First-principles data

Crystal; Space group; System; Method; Result
LaScCuSi2; I-4m2; -; PBEsol; "lowest zone-center optical phonon frequency (negative if imaginary) 113.8 1/cm; phonon resistivity ρ_ph perpendicular to c at room temperature 68.05 μΩ-cm; c-axis ρ_e-ph at room temperature 33.17 μΩ-cm; electron-phonon interaction constant lambda 0.356; electron mean free path (EMFP) at room temperature 4.747 nm"
tetragonal S2Si; -; +1% uniaxial strain along [100], other dimensions held; r²SCAN; "strain-induced change in total energy 0.331 meV atom⁻¹; tension-positive uniaxial stress 0.590 GPa"